1. hexagonal Tl3Ga9O2S13 (space group P-6, hexagonal): r²SCAN wavenumber of the most intense Raman band 221 cm⁻¹, percent area of the most intense Raman band 31, scattering efficiency of the most intense Raman band 620 ×10⁻⁹ per cm per sr, sum of the scattering efficiencies of all Raman lines 2000 ×10⁻⁹ per cm per sr, Tr(ε∞)/3 5.49
2. tetragonal MgInAlSe4 (space group I-4, tetragonal): r2SCAN+rVV10 and r2SCAN wavenumber of the most intense Raman band 128 cm⁻¹, percent area of the most intense Raman band 41, scattering efficiency of the most intense Raman band 1400 ×10⁻⁹ per cm per sr, sum of the scattering efficiencies of all Raman lines 3500 ×10⁻⁹ per cm per sr, Tr(ε∞)/3 5.40
3. HfTiS6 (space group Pm): r2SCAN+rVV10 and r2SCAN wavenumber of the most intense Raman band 74 cm⁻¹, percent area of the most intense Raman band 19, scattering efficiency of the most intense Raman band 3700 ×10⁻⁹ per cm per sr, sum of the scattering efficiencies of all Raman lines 20000 ×10⁻⁹ per cm per sr, Tr(ε∞)/3 8.14
4. triclinic Y4Zr3O12 (space group P-1, triclinic): r²SCAN wavenumber of the most intense Raman band 437 cm⁻¹, percent area of the most intense Raman band 8, scattering efficiency of the most intense Raman band 35 ×10⁻⁹ per cm per sr, sum of the scattering efficiencies of all Raman lines 420 ×10⁻⁹ per cm per sr, Tr(ε∞)/3 4.21
5. rhombohedral RbCd(NO2)3 (space group R3, rhombohedral): r²SCAN wavenumber of the most intense Raman band 119 cm⁻¹, percent area of the most intense Raman band 16, scattering efficiency of the most intense Raman band 99 ×10⁻⁹ per cm per sr, sum of the scattering efficiencies of all Raman lines 610 ×10⁻⁹ per cm per sr, Tr(ε∞)/3 2.76
6. monoclinic Ca4Al2Si2O11 (space group C2, monoclinic): r²SCAN wavenumber of the most intense Raman band 919 cm⁻¹, percent area of the most intense Raman band 32, scattering efficiency of the most intense Raman band 24 ×10⁻⁹ per cm per sr, sum of the scattering efficiencies of all Raman lines 74 ×10⁻⁹ per cm per sr, Tr(ε∞)/3 3.21
7. In2SnSe5 (space group P1): r2SCAN+rVV10 and r2SCAN wavenumber of the most intense Raman band 148 cm⁻¹, percent area of the most intense Raman band 22, scattering efficiency of the most intense Raman band 5500 ×10⁻⁹ per cm per sr, sum of the scattering efficiencies of all Raman lines 25000 ×10⁻⁹ per cm per sr, Tr(ε∞)/3 6.63
8. monoclinic strontium peroxide (space group C2/c, monoclinic): r²SCAN wavenumber of the most intense Raman band 887 cm⁻¹, percent area of the most intense Raman band 37, scattering efficiency of the most intense Raman band 220 ×10⁻⁹ per cm per sr, sum of the scattering efficiencies of all Raman lines 590 ×10⁻⁹ per cm per sr, Tr(ε∞)/3 3.09
9. orthorhombic Ba4CaCu2O6(CO3) (space group Amm2, orthorhombic): r²SCAN (remark: Its Cu is formally divalent, but has no moment here. Opposed spins weren't tried, and may lie lower and have a far wider gap, so this state and its values may be false) wavenumber of the most intense Raman band 697 cm⁻¹, percent area of the most intense Raman band 23, scattering efficiency of the most intense Raman band 810 ×10⁻⁹ per cm per sr, sum of the scattering efficiencies of all Raman lines 3500 ×10⁻⁹ per cm per sr, Tr(ε∞)/3 4.08
10. monoclinic Ga2Ge2O7 (space group P2_1/c, monoclinic): r²SCAN wavenumber of the most intense Raman band 350 cm⁻¹, percent area of the most intense Raman band 20, scattering efficiency of the most intense Raman band 64 ×10⁻⁹ per cm per sr, sum of the scattering efficiencies of all Raman lines 320 ×10⁻⁹ per cm per sr, Tr(ε∞)/3 3.35
11. La2Ti2O7 (space group P21): r²SCAN wavenumber of the most intense Raman band 70 cm⁻¹, percent area of the most intense Raman band 11, scattering efficiency of the most intense Raman band 400 ×10⁻⁹ per cm per sr, sum of the scattering efficiencies of all Raman lines 3500 ×10⁻⁹ per cm per sr, Tr(ε∞)/3 5.17
12. α-gallium telluride: r2SCAN+rVV10 and r2SCAN wavenumber of the most intense Raman band 116 cm⁻¹, percent area of the most intense Raman band 42, scattering efficiency of the most intense Raman band 9000 ×10⁻⁹ per cm per sr, sum of the scattering efficiencies of all Raman lines 21000 ×10⁻⁹ per cm per sr, Tr(ε∞)/3 8.66; vs observed: electronic permittivity 6.2
13. In3GaP4 (space group P-43m): r²SCAN wavenumber of the most intense Raman band 308 cm⁻¹, percent area of the most intense Raman band 50, scattering efficiency of the most intense Raman band 980 ×10⁻⁹ per cm per sr, sum of the scattering efficiencies of all Raman lines 2000 ×10⁻⁹ per cm per sr, Tr(ε∞)/3 9.72
14. orthorhombic Ba4B2ON4 (space group Cmce, orthorhombic): r²SCAN wavenumber of the most intense Raman band 194 cm⁻¹, percent area of the most intense Raman band 29, scattering efficiency of the most intense Raman band 190 ×10⁻⁹ per cm per sr, sum of the scattering efficiencies of all Raman lines 660 ×10⁻⁹ per cm per sr, Tr(ε∞)/3 4.24
15. orthorhombic BaZnGeSe4 (space group Ama2, orthorhombic): r2SCAN+rVV10 and r2SCAN wavenumber of the most intense Raman band 209 cm⁻¹, percent area of the most intense Raman band 25, scattering efficiency of the most intense Raman band 1900 ×10⁻⁹ per cm per sr, sum of the scattering efficiencies of all Raman lines 7700 ×10⁻⁹ per cm per sr, Tr(ε∞)/3 5.66
16. orthorhombic IrAsS (space group Pca2_1, orthorhombic): r²SCAN wavenumber of the most intense Raman band 174 cm⁻¹, percent area of the most intense Raman band 25, scattering efficiency of the most intense Raman band 740 ×10⁻⁹ per cm per sr, sum of the scattering efficiencies of all Raman lines 3000 ×10⁻⁹ per cm per sr, Tr(ε∞)/3 13.68